DFT results

| Formula | Space group | Case | Theory | Volume per atom [Å³/atom] |
|---|---|---|---|---|
| SrMgPt4Sn2 | R-3m | +1% uniaxial strain along [0001] | PET-OMAD-S (machine-learned potential) | 19.9 |
| Co3CuPtNi3 | Fmmm | - | EAM (force field) | 11.3 |